Q: What does DFT-r2SCAN give for HfTaB2 in Amm2?
A: The ρ(300 K) is 12.6 μΩ·cm.

Q: What does DFT-PBEsol give for AlIn2Sc3 in P4/mmm, #123?
A: The ρ(300 K) is 29.7 μΩ·cm.

Task: estimate the DFT-r2SCAN result for YAu2Al2 in I4/mmm.
Answer: ρ(300 K) 15.9 μΩ·cm

Q: What does DFT-PBEsol give for NbTiGe in P-62m (remark: doubtful)?
A: The ρ(300 K) is 117.7 μΩ·cm.

Task: estimate the DFT-PBEsol result for LaS2Sc in R3m, #160.
Answer: ρ(300 K) 24.5 μΩ·cm

Task: estimate the DFT-PBEsol result for W2Mo2Ir3Pt in Cmm2.
Answer: ρ(300 K) 10.9 μΩ·cm

Q: What does DFT-PBEsol give for ScCu2Si2 in I4/mmm?
A: The ρ(300 K) is 9.5 μΩ·cm.

Task: estimate the DFT-r2SCAN result for N5Ti2W3 in P-6m2, #187.
Answer: ρ(300 K) 47.8 μΩ·cm